Computed values

When Ni6Zr2Si (No. 12) is calculated with RPBE, the DFT-RPBE COOH adsorption energy is -1.87 eV, the DFT-RPBE HCOO adsorption energy is -2.51 eV and the difference in adsorption energies ΔΔE_ads(COOH − HCOO) at the RPBE level is 0.636 eV.

When a (010) slab of Sn2AgAs3 (No. 9) is calculated with RPBE (remark: relaxed again to a volume 9% larger than its try's), the DFT-RPBE COOH adsorption energy is -0.29 eV, the DFT-RPBE HCOO adsorption energy is -0.73 eV and the difference in adsorption energies ΔΔE_ads(COOH − HCOO) at the RPBE level is 0.449 eV.

We ran RPBE on a (010) slab of Al6Fe6Y (No. 71) and found that its DFT-RPBE COOH adsorption energy is -1.07 eV, its DFT-RPBE HCOO adsorption energy is -2.10 eV and its difference in adsorption energies ΔΔE_ads(COOH − HCOO) at the RPBE level is 1.030 eV.

We ran RPBE on Bi3In5 (No. 140) (remark: +0.42 eV on another face) and found that its DFT-RPBE COOH adsorption energy is 0.16 eV.

When a (001) slab of Ta2SiAs3 (No. 115) (slab: large) is calculated with RPBE, the DFT-RPBE COOH adsorption energy is 0.12 eV.

When a (311) slab of Cr2AgTe4 (No. 227) is calculated with RPBE, the DFT-RPBE COOH adsorption energy is 0.17 eV, the DFT-RPBE HCOO adsorption energy is -1.03 eV and the difference in adsorption energies ΔΔE_ads(COOH − HCOO) at the RPBE level is 1.198 eV.

When a (02-21) slab of Ni9Mg2La (No. 166) is calculated with RPBE, the DFT-RPBE COOH adsorption energy is -1.80 eV, the DFT-RPBE HCOO adsorption energy is -2.34 eV and the difference in adsorption energies ΔΔE_ads(COOH − HCOO) at the RPBE level is 0.541 eV.

When the (001) surface of Ti3BiTe (P21/m) (slab: large) is calculated with RPBE, the DFT-RPBE COOH adsorption energy is -1.08 eV, the DFT-RPBE HCOO adsorption energy is -2.54 eV and the difference in adsorption energies ΔΔE_ads(COOH − HCOO) at the RPBE level is 1.461 eV.

We ran RPBE on the (111) surface of Fe6Sn23 (Fm-3m) and found that its DFT-RPBE COOH adsorption energy is -0.11 eV.

When the (110) surface of LuFe4Ge2 (Pnnm) is calculated with RPBE, the DFT-RPBE COOH adsorption energy is -1.40 eV, the DFT-RPBE HCOO adsorption energy is -3.05 eV and the difference in adsorption energies ΔΔE_ads(COOH − HCOO) at the RPBE level is 1.644 eV.